τ4-FeAl$_{3}$Si$_{2}$ [Pbcn, No. 60]; r2SCAN; r2SCAN plasma frequency 2.73 eV; ρ(300 K) for 8 nm × 8 nm wire from r2SCAN 53.8 micro-ohm cm; resistivity due to phonon scattering at 77 K, calculated with Ziman's formula 7.20 micro-ohm cm; Drude mean free time of electrons at 300 K from the r2SCAN functional 8.8 fs; phonon-limited (1/ρ)(dρ/dT) at T = 300 K from r2SCAN 0.403 % per K; r2SCAN electrical resistivity anisotropy ratio (max/min) 2.89